## Ta<sub>3</sub>Pt (Pm-3n)
PBEsol results
calculated E<sub>gap</sub>: 0.00 eV
observed: band gap = 0 eV (A15, a metal, no gap)

## ZrPtGe (010) surface (Pnma), 4.0 Å slab
PBEsol results
specific surface energy: 1.92 J m⁻²

## Ge7SSe2Te4 (Cm), neutral Ge-on-Te antisite (site 4 of 4), 42-atom cell, from the pure elements
PBEsol results
formation enthalpy: 1.44 eV

## CrPd<sub>8</sub> (110) surface (I4/mmm), 11.6 Å slab
HSE03 results
remark: not the ground state
calculated E<sub>gap</sub>: 0.00 eV

## Y<sub>3</sub>PtIn<sub>5</sub> (10-10) surface (P-62m), 19.2 Å slab
PBEsol results
near-Fermi-level density of states (DOS, window half-width ≈ 0.2 eV): 0.474 states/eV per atom

## MgZn<sub>7</sub>S<sub>4</sub>Se<sub>4</sub> (P3m1)
HSE06 results
calculated widest gap in the density of states around E<sub>F</sub>: 2.675 eV
calculated energy gap between occupied and unoccupied states: 2.675 eV

## Na<sub>2</sub>AcYS<sub>4</sub> (P2/m), neutral vacant Ac site, 32 atoms/cell
r²SCAN+D3(BJ) results
total magnetic moment per cell: 3 μ_B
highest spin moment of any atom: 0.420 μ_B

## MgLa<sub>2</sub>O<sub>4</sub> (110) surface (Cmce), 5.0 Å slab
LAK results
IP: 4.62 eV